DFT results

## Ni2 Rb2 Te4 U1 (space group P-1, #2)
r²SCAN+rVV10 results
nearest-neighbour spacing d(Ni–Ni): 2.51 Å
distance between the nearest nickel and tellurium atoms: 2.57 Å
distance between the nearest uranium and tellurium atoms: 3.06 Å
distance between the nearest rubidium and tellurium atoms: 3.56 Å

## TiIrPtZn (space group I-4m2)
r2SCAN meta-GGA results
distance between the nearest iridium and zinc atoms: 2.68 Å
distance between the nearest titanium and iridium atoms: 2.68 Å
distance between the nearest titanium and platinum atoms: 2.68 Å

## Au2 Pt1 Zn2 (space group Cmmm, #65)
r2SCAN meta-GGA results
distance between the nearest platinum and zinc atoms: 2.66 Å
distance between the nearest gold and zinc atoms: 2.70 Å

## Au1 Na1 Se2 (space group P21/c, #14)
r2SCAN meta-GGA results
distance between the nearest gold and selenium atoms: 2.47 Å
distance between the nearest sodium and selenium atoms: 2.95 Å